DFT results

## Ag3Cu in P6_3/mmc
PBEsol results
electronic density of states near the Fermi level (within about 0.2 eV): 0.315 states/eV per atom